NiYbC₂ [Amm2] / DFT (PBEsol) / theoretical density 9.16 g/cm^3 / Fermi-level density of states 0.88 per eV per atom
V₂Ta₃SiC [Fd3̄m] / DFT (PBEsol) / V/N 13.7 Å3/atom
WZnMgO₄F₂ [P2/c] / r2SCANh / V/N 10.8 Å3/atom
Bi₂BaO₄ [C2/m] / hybrid DFT (HSE06) / calculated minimum vertical gap between the valence and conduction bands 3.74 eV / calculated energy gap including spin-orbit interaction 3.57 eV
GaAlB₂O₆ [P2/c] / DFT (r2SCAN) / ΔE vs. competing phases 4 meV per atom
CsClF₂ [R3̄m] / DFT (r2SCAN) / net magnetization 0.00 μB per atom
Zn3In8Sn3N14 [P21] / Meep, on r2SCAN+rVV10 with the gap of HSE06 / extinction ratio of the wire-grid polariser at a wavelength of 193 nm 50.8 dB / optical transmission through the wire-grid polarizer (WGP) at 193 nm 27 %
NdO₂H [P2₁], (100) surface plane / r2SCAN+rVV10 (remark: 4f levels left out) / ionization potential 4.97 eV
MoIn₆O₁₂ [R3̄] / TASK / calculated bandgap 3.08 eV
In₂Nb₁₁HfSb₂ [Fmm2] / DFT (r2SCAN) / V/N 18.8 Å3/atom
KH [P63/mmc] / DFT (r2SCAN) / theoretical density 1.48 g/cm^3 / ΔE vs. competing phases 33 meV per atom / cohesive energy (E_coh) 1.85 eV atom⁻¹; vs measured: KH (Fm-3m): density 1.42 g/cm³, cohesive energy 1.89 eV per atom
Pb₈CuCs₇ [Pa3̄] / r2SCAN+rVV10 / rigidity modulus 5 GPa / Young's modulus 13 GPa
SOF2 [P21] / HSE06+D3 / calculated bandgap 7.03 eV
Bi₂PbTl₂ [I4mm] / r2SCAN+rVV10 / enthalpy of formation 0.02 eV atom⁻¹
Ta₉Ir₅O₃₀ [C2] / r2SCANh, of the electrons alone, at long wavelengths / RI 2.482 / linear birefringence 0.254
PbTeO3 [P41] / DD-RSH-CAM with spin-orbit coupling / calculated bandgap 4.39 eV